{"compound": "BaSi2", "space_group": "P4332", "system": "+0.75% biaxial strain in the (001) plane", "method": "DFT-r2SCAN", "strain energy Es [meV atom⁻¹]": 0.846, "⟨σ∥⟩ (tension positive) [GPa]": 0.756}
{"compound": "UNi2B2C", "space_group": "I4/mmm", "system": "+1.5% uniaxial strain along [110]", "method": "PBEsol+SOC", "magnetic moment per atom [μB/atom]": 0.00}
{"compound": "Ti3Rh6Fe2Ir", "space_group": "C2/m", "method": "PET-OMat-S (machine-learned potential)", "mean atomic volume [Å³ per atom]": 14.0}
{"compound": "monoclinic NiCu5", "space_group": "P2/m, #10", "method": "DFT-PBEsol", "length of lattice vector a [Å]": 4.319, "length of lattice vector b [Å]": 2.516, "unit-cell edge length c [Å]": 6.136, "theoretical density [g/cm^3]": 9.376, "average nearest-neighbor distance [Å]": 2.488, "β (conventional cell) [deg]": 90.66}
{"compound": "trigonal Eu2H3Cl", "space_group": "P-3m1, #164", "method": "DFT-PBEsol", "magnetic moment per atom [μB/atom]": 2.33}
{"compound": "tetragonal Au5NiAs", "space_group": "P4/mmm, #123", "method": "DFT (LDA)", "incompressibility [GPa]": 143}
{"compound": "tetragonal PtZn8", "space_group": "I4/mmm, #139", "system": "at the lattice parameters of PtPd8", "method": "DFT-r2SCAN", "average nearest-neighbor distance [Å]": 2.751, "average distance from the Zn site to its 12 nearest neighbors [Å]": 2.770}
{"compound": "tetragonal Ca4BiSe2Cl", "space_group": "I4/mmm, #139", "method": "DFT-r2SCAN", "c33 [GPa]": 82.11, "c44 [GPa]": 22.49, "Poisson's ratio (Hill)": 0.227, "polycrystalline longitudinal sound velocity [km s⁻¹]": 4.375, "polycrystalline shear wave velocity [km s⁻¹]": 2.600, "Debye temperature derived from elastic moduli [K]": 281.6}
{"compound": "CsVCl6", "space_group": "F-43m", "method": "DFT-PBEsol", "Poisson's ratio (Hill)": 0.352, "polycrystalline longitudinal sound velocity [km s⁻¹]": 1.803, "polycrystalline shear wave velocity [km s⁻¹]": 0.862, "Debye temperature derived from elastic moduli [K]": 91.22}
{"compound": "rhombohedral Sn2LaTaO6", "space_group": "R-3, #148", "method": "DFT-r2SCAN", "strong-absorption edge at α = 10 × 10⁴ cm⁻¹ [eV]": 3.404, "R(589 nm) [%]": 18.85, "589 nm refractive index": 2.535, "optical constant k at λ = 589 nm": 0.000, "193 nm refractive index": 2.254, "optical constant k at λ = 193 nm": 1.617}
{"compound": "Ge2Bi2S5", "space_group": "P-3m1", "method": "r²SCAN+rVV10", "mean atomic volume [Å³ per atom]": 23.2}
{"compound": "Ti7AlN2", "space_group": "Fm-3m", "method": "AM05", "enthalpy of formation [eV atom⁻¹]": -0.91}
{"compound": "monoclinic SiH3F", "space_group": "P21/c, #14", "system": "sheared by +2.25% between the [001] and [010] axes", "method": "r²SCAN+D4", "strain energy Es [meV atom⁻¹]": 0.058, "shear stress σs [GPa]": 0.052}
{"compound": "tetragonal MnCoNbSi2", "space_group": "I-4m2, #119", "method": "DFT (LDA)", "remark": "not the ground state; doubtful", "mean atomic volume [Å³ per atom]": 12.6}
{"compound": "trigonal Pt2NiCuAl6", "space_group": "P3m1, #156", "method": "MACE-MPA-0 (machine-learned potential)", "incompressibility [GPa]": 144}
{"compound": "trigonal RuTi2O6", "space_group": "P312, #149", "method": "SevenNet-l3i5 (machine-learned potential)", "remark": "without LO-TO splitting", "top zone-centre optical mode [cm⁻¹]": 688}
{"compound": "orthorhombic SrZnGa2", "space_group": "Cmcm, #63", "method": "MACE-MPA-0 (machine-learned potential)", "mean atomic volume [Å³ per atom]": 21.7}
{"compound": "orthorhombic ZrV2C2", "space_group": "Immm, #71", "method": "DFT-PBEsol", "Debye temperature derived from elastic moduli [K]": 705.4}
{"compound": "tetragonal W2CoPd4Cu", "space_group": "P4/mmm, #123", "method": "DFT-r2SCAN", "density of states within about 0.2 eV of the Fermi energy [states/eV per atom]": 1.009, "DOS spin polarization near EF [%]": 47.70, "largest atomic spin magnetic moment [Bohr magnetons]": 1.748}
{"compound": "tetragonal Pb3Mg2S5", "space_group": "I4/mmm, #139", "method": "DFT-HSE06", "theoretical density [g/cm^3]": 5.859, "average nearest-neighbor distance [Å]": 2.638, "length of lattice vector a [Å]": 4.091, "average distance from the Mg site to its 6 nearest neighbors [Å]": 2.769}
{"compound": "Ni2In-type Mn2Sn", "system": "in the ferromagnetic phase", "method": "DFT-PBEsol", "calculated electronic band gap [eV]": 0.00}
{"compound": "orthorhombic In4GaP3As2", "space_group": "Imm2, #44", "method": "DFT-r2SCAN", "mean atomic volume [Å³ per atom]": 25.6}
{"compound": "monoclinic HfTi2Pt4Sb4", "space_group": "C2, #5", "method": "DFT-PBEsol", "remark": "doubtful: it relaxed to a cell whose proportions differ from the given one's by over 8%", "mean atomic volume [Å³ per atom]": 21.5}
{"compound": "orthorhombic Cr4Cu2CN", "space_group": "Pmm2, #25", "system": "+0.75% [001] uniaxial strain", "method": "DFT-PBEsol", "remark": "doubtful", "magnetic moment per atom [μB/atom]": 0.01}